Computed values

1. rutile tin dioxide (P4_2/mnm), substitutional In on the Sn site, charge +1, spin 1, about C2v symmetry, nucleus: Sn with 6 O at 2.00 to 2.17 Å, 2.17 Å from the atom with the most spin, mean of 2 alike: DD-PBE0 on HSE06 geometries (remark: the isotropic part lacks core polarization) Fermi contact term of the ¹¹⁹Sn hyperfine interaction 59.7 MHz, anisotropic ¹¹⁹Sn hyperfine coupling constant b (A∥ = a + 2b) 2.26 MHz